Computed values

crystal & space group & case & theory & remark & result \\
\hline
monoclinic ZrO$_{2}$ & - & complex of N on the O site and Si on the Zr site, charge +2, spin 1/2, on the O site with 3 Zr at a mean 2.09 Å, about C1 symmetry & DD-PBE0 on HSE06 geometries & - & total spin population on the N atoms 0.73 electrons; total spin population on the O atoms 0.27 electrons; total spin population on the Si atoms 0.00 electrons; total spin population on the Zr atoms 0.00 electrons \\
anatase TiO2 & I41/amd & N on O's site next to N on O's site, charge +1, spin 1/2, about Cs symmetry & HSE06 hybrid DFT & this charge is never the stable one & total spin population on the N atoms 0.71 electrons; total spin population on the O atoms 0.08 electrons; total spin population on the Ti atoms 0.21 electrons \\